compound & method & result \\
\hline
GaP, doped with 10^18.95 cm⁻³ Be, grown at 1000 °C with anion share 0 & our DFT code (r²SCAN) & common logarithm of the number of holes per cubic centimeter 18.95; acceptor energy level 0.0392 eV; log₁₀ of the concentration of compensating charges in cm⁻³ 13.76; μ − μ_sat -0.341 eV \\
Be-doped BAs (10^19.62 cm⁻³) grown at 900 °C with an anion share of 0.6 & HSE (25% exact exchange, 33% in cubic BN) defect energies in mass action & common logarithm of the number of holes per cubic centimeter 19.62; log10 of the solid solubility limit in atoms/cm³ 19.01; μ − μ_sat 0.291 eV \\
ZnSe, doped with 10^17.25 cm⁻³ N, grown at 1000 °C with anion share 0.25 and 10^0 bar of hydrogen & our DFT code (r²SCAN) & common logarithm of the number of holes per cubic centimeter 17.13; μ − μ_sat -0.448 eV \\
beryllium-doped GaAs containing 20 mol% GaSb, with a dopant concentration of 10^18.16 cm⁻³, grown at 400 °C and anion share 0.55 & VASP (PBEsol with hybrid band edges) & common logarithm of the number of holes per cubic centimeter 18.16; acceptor energy level 0.0182 eV; μ − μ_sat -0.249 eV \\